Within HSE06, Si on the Sb site (4-fold site) in La₂Ni₄GeSb₃ in P4̄m2 (1 in 12) (remark: doubtful: it includes the strain energy of another functional's geometry) is found to have a substitution energy of -0.21 eV.

Within MACE-MPA-0 (machine-learned potential), S on the O site in delafossite CuInO₂ in R3̄m (1 in 14) is found to have a substitution energy of 2.37 eV.

Within HSE06, Co on the Ni site (site 1 of 2) in Ni₃AgAl₄ intermetallic in P4/mmm (1 in 12) is found to have a substitution energy of 0.93 eV.

Hf on the Sc site in MgSc₂Co intermetallic in P4/mmm (1 in 16) was studied in PET-OMat-S (machine-learned potential), where its substitution energy equals 0.36 eV.